compound, symmetry, method, formation energy per atom [eV/atom]
Sc₂Ti₅B₈C₃, No. 156, r2SCAN, -1.0
weberite-type Ca₂Sb₂O₇, -, r2SCAN, -2.4
Ca₂Mg₂Hf₃ZrO₁₂, No. 76, r2SCAN, -3.5
Fe₅Co₄Al, No. 99, r2SCAN, -0.2
Ta₈Ge, No. 139, r2SCAN, -0.1
ZnInNS, No. 33, r2SCAN, -0.5
Ca4Bi3Sb, P3m1, PBEsol, -0.8